DFT results

We ran PBEsol+DMFT on V2Mn4GeSi (space group P4/mmm) (P4/mmm order with 67% unlike pairs) and found that its largest lasting moment of a d shell in the paramagnet is 0.516 μB, its largest instantaneous moment of a d shell is 1.953 μB and its mass enhancement of the quasiparticles is 1.619.
We ran SevenNet-l3i5 (machine-learned potential) on TiNi3 (space group Pmmn) and found that its shear modulus (Hill average) is 56.62 GPa, its Young's modulus (Hill average) is 156.1 GPa, its Poisson's ratio (Hill average) is 0.378, its longitudinal speed of sound in a polycrystal is 6.032 km/s, its transverse speed of sound in a polycrystal is 2.668 km/s and its elastic Debye temperature is 395.0 K.
When Hf3ZrPd4Ge4 (space group Pm) (-1% biaxial strain in the (001) plane) is calculated with HSE, the volume is 17 Å³/atom.
We ran GGA-PBEsol on Pt3Sr4P (space group Pmm2) and found that its lowest optical phonon at the zone centre (negative if imaginary) is 37.24 cm⁻¹.